Calculated properties

We ran scalar-relativistic r2SCAN on an isolated neutral O–F atom pair (most stable electronic state found, plus sign indicates excess positive charge on the F side) and found that its net electric dipole at a pair distance of 0.3 Å is -0.36 D, its net electric dipole at a pair distance of 0.35 Å is -0.27 D, its net electric dipole at a pair distance of 0.4 Å is 0.38 D, its net electric dipole at a pair distance of 0.45 Å is 1.44 D, its net electric dipole at a pair distance of 0.5 Å is 0.65 D and its net electric dipole at a pair distance of 0.6 Å is -1.25 D.
When the reaction Mo(PhEt)2 → C16H19Mo* + H* (by C-H scission; Mo(PhEt)2 = bis(ethylbenzene)molybdenum) at a full inhibitor layer of ethanol (bound by EtOH → C2H5O* + ½ H2; 5.9 per nm²) on bare Mo(110) slab (1.54 nm² of surface per supercell) is calculated with r2SCAN+rVV10 (remark: not checked against measurements), the E(adsorbed products) − E(separated reactants) is -0.46 eV.
We ran DD-RSH-CAM on the point defect Ga_Al in zinc blende aluminium phosphide and found that its sole stable charge state is 0.00 e.
When gaseous SiHClBr (name: bromochlorosilyl radical) is calculated with ωB97X-D3(BJ), the zero point energy (ZPE) is 0.296 eV.